Computed values

At the DFT-r2SCAN level, the (130) face of orthorhombic GaScN2 (space group Pmc21) shows a surface formation energy of 1.63 J/m².
According to r²SCAN+rVV10, PuBr3-type DyCl3 has a lattice contribution to the thermal conductivity at 300 K, maximized over direction (Boltzmann equation, r2SCAN functional) of 5.32 W/mK.
At the DFT-r2SCAN level, triclinic PtNi7Ge8 (space group P-1) shows a magnetic moment per atom of 0.00 μ_B/atom.
According to DFT-r2SCAN, tetragonal In3CuSb2Te2 (space group P-4m2) has a phonon mean free path at 50% cumulative lattice thermal conductivity at 300 K (BTE, r2SCAN) of 102.1 nm and a 4-phonon to total scattering rate ratio for heat-carrying modes (phonon BTE, r2SCAN, 300 K) of 17.5 %.
At the DFT-r2SCAN level, tetragonal GaZn7Ca2 (space group P-4m2) shows a ρ of 5.43 g/cm³, a decomposition energy (negative if stable) of 33 meV per atom, a cohesive energy of the solid of 2.02 eV per atom and a Fermi-level density of states of 0.39 per eV per atom.
At the r²SCAN+rVV10 level, CdGaSbS (space group Pmn21) shows a bulk modulus K of 58 GPa.
According to DFT-r2SCAN, BaTiSi3O9 (space group P-6c2) has a lattice contribution to the thermal conductivity at 300 K, maximized over direction (Boltzmann equation, r2SCAN functional) of 4.42 W/mK.
According to DFT-r2SCAN, rhombohedral Zr2HfYN4 (space group R3m) has an average volume per atom of 12.5 Å3/atom.
According to DFT-r2SCAN, trigonal Zr6CO2 (space group P-31m) has a bulk modulus K of 166 GPa.
According to DFT-r2SCAN, CaAg6Al6 (space group Immm) has an average volume per atom of 17.6 Å3/atom.
According to DFT-r2SCAN, tetragonal Y2S (space group P4/nmm) has a ρ of 4.49 g/cm³, a decomposition energy (negative if stable) of 7 meV per atom, a cohesive energy of the solid of 5.24 eV per atom and a Fermi-level density of states of 0.34 per eV per atom.
At the DFT-r2SCAN level, the (103) surface of PrMo2Si2C (space group P4/mmm) shows an E_vac − E_F of 3.49 eV.
Experimentally, Al2O3 (sapphire, R-3c) has a thermal conductivity of 35.1 W/(m K) (single crystal, along c, 300 K). According to DFT-r2SCAN, theta-Al2O3 (temperature: 300, grain: 20) has a c-axis lattice thermal conductivity at 300 K from the Boltzmann transport equation with r2SCAN of 34.90 W/mK.
At the DFT-r2SCAN level, the (10-13) face of hexagonal CrScC2 (space group P63/mmc) shows a surface formation energy of 2.24 J/m².
At the HSE06+D3 level, ilmenite CdSnO3 (space group R-3) shows a magnetic moment per atom of 0.00 μ_B/atom.
According to a model fitted to full electron-phonon transport (PBEsol, on bands fitted to HSE06's), rhombohedral WS2 (space group R3m) has a peak directionally averaged thermoelectric power factor for holes, predicted by a model fit to full matrix elements of 43 μW/(cm K²).